DFT results

* orthorhombic SrPdTl2 in #63: DFT (r2SCAN) average Bader charge of Sr 1.38 e, average Bader charge of Pd -0.75 e, average Bader charge of Tl -0.31 e
* hexagonal Sc2Co12As7 in #174: DFT (r2SCAN) average Bader charge of Sc 1.61 e, average Bader charge of Co 0.08 e, average Bader charge of As -0.59 e
* Ca12Ag6Ga in Im-3: DFT (r2SCAN) average Bader charge of Ca 1.20 e, average Bader charge of Ag -1.80 e, average Bader charge of Ga -3.08 e
* Rh2CuSi in Fm-3m: DFT (r2SCAN) average Bader charge of Rh -0.53 e, average Bader charge of Cu 0.28 e, average Bader charge of Si 0.79 e
* cubic MgRh2Si in #225: DFT (r2SCAN) average Bader charge of Mg 1.62 e, average Bader charge of Rh -1.04 e, average Bader charge of Si 0.46 e
* tetragonal Pd7SnBi2P2 in #139: DFT (r2SCAN) average Bader charge of Pd -0.25 e, average Bader charge of Sn 0.80 e, average Bader charge of Bi 0.44 e, average Bader charge of P 0.04 e
* triclinic BaAgF6 in #2: DFT (r2SCAN) average Bader charge of Ag 1.79 e, average Bader charge of Ba 1.78 e, average Bader charge of F -0.59 e
* tetragonal ordered SrZn2Sn0.5Si1.5 in #115: DFT (r2SCAN) average Bader charge of Sr 1.38 e, average Bader charge of Zn -0.02 e, average Bader charge of Sn -0.28 e, average Bader charge of Si -0.80 e